formula	space group	system	theory	remark	result
ordered Sn0.5Ge0.25Si0.25	Cm	-	PET-MAD-S 1.6 (machine-learned potential)	-	atomic volume 22.7 Å^3/atom
MoZrN2	R-3m	-	PET-OMAD-S (machine-learned potential)	-	stiffness matrix element C44 201.5 GPa; VRH Poisson's ratio 0.365; longitudinal wave speed cL in a polycrystal 6.865 km s⁻¹; polycrystalline shear wave velocity 3.162 km s⁻¹; Debye temperature from elastic constants 481.1 K
Lu4PtAuAg2	R-3m	-	PET-OMAD-S (machine-learned potential)	without LO-TO splitting	highest-frequency Γ mode without LO–TO splitting 115 1/cm
ordered W0.5Mo0.5	Cmmm	+0.8% equibiaxial strain in (100)	PBEsol	-	minimum optical phonon frequency ω_min at the Γ point (imaginary modes negative) 143.4 1/cm